First-principles data

When Ru₂CoNiAl₄ (P4/mmm) (P4/mmm order with 33% unlike pairs) is calculated with SCAN (remark: doubtful: it includes the strain energy of another functional's geometry), the energy relative to the P4/mmm order with 100% unlike pairs is 47.96 meV/atom. When MgMnRu₄Ga₂ (P4/mmm) (P4/mmm order with 67% unlike pairs) is calculated with r2SCAN (remark: doubtful: it includes the strain energy of another functional's geometry), the energy relative to the P4/mmm order with 100% unlike pairs is 12.73 meV/atom.